First-principles data

CaAlBr6 in Fm-3m, cubic by PBEsol => E_form -1.26 eV/atom
MgCd3Zn2O6 in Cm, monoclinic by optB88-vdW (remark: doubtful: it includes the strain energy of another functional's geometry) => E_form -1.68 eV/atom
Ca3ZnO in Pm-3m, cubic by HSE06 => E_form -1.20 eV/atom
Na3BiSe4 in Cmmm, orthorhombic by PET-OMAD-S (machine-learned potential) => E_form -0.60 eV/atom
Rh8Fe in I4/mmm, tetragonal by r2SCAN-L (remark: doubtful: it includes the strain energy of another functional's geometry) => E_form 0.01 eV/atom
Co3Ni2Cu in P3m1, trigonal by PET-OMat-S (machine-learned potential) => E_form 0.03 eV/atom
V2MoSi2 in P4/mbm, tetragonal by HSE06 => E_form -0.51 eV/atom
AuBiOS in Cmme, orthorhombic by PBEsol => E_form -0.68 eV/atom
ScAg2InS4 in P2/m, monoclinic by PBEsol => E_form -0.77 eV/atom
Zr2NiAu in Pmc2_1, orthorhombic by mBEEF (remark: doubtful: it includes the strain energy of another functional's geometry) => E_form -0.59 eV/atom
CdMgS2 in I-42d, tetragonal by LDA (remark: doubtful: it includes the strain energy of another functional's geometry) => E_form -1.09 eV/atom
GaS2 in P-1, triclinic by BEEF-vdW => E_form -0.54 eV/atom
CdBiO2F in P21/m by SevenNet-0+D3(BJ) (machine-learned potential) => E_form -1.54 eV/atom
CrB-type YGe by LDA => E_form -1.00 eV/atom
Ca2Ti2SnO8 in C2/m by r²SCAN => E_form -3.05 eV/atom
Be3SeTe2 in Cc, monoclinic by PET-MAD-S 1.6 (machine-learned potential) => E_form -0.60 eV/atom
Bi2Te2ICl in P3m1 by PBEsol+D3 (remark: doubtful: it includes the strain energy of another functional's geometry) => E_form -0.55 eV/atom
B2 VRu in Pm-3m by HSE06 => E_form -0.34 eV/atom
Zr3Ti3Ta2N2 in Fmmm by PBEsol => E_form -0.74 eV/atom
CrVCo4Al2 in R-3m, rhombohedral by PBEsol => E_form -0.34 eV/atom
CaMnWO6 in P312, trigonal by LAK (remark: doubtful: it includes the strain energy of another functional's geometry) => E_form -2.59 eV/atom
Mn6NO in R-3, rhombohedral by RPA@r2SCAN (remark: not the ground state; doubtful) => E_form -0.23 eV/atom
SrWF6 in P312, trigonal by BEEF-vdW => E_form -2.96 eV/atom
Mn3Co in P-4m2, tetragonal by PBEsol => E_form -0.04 eV/atom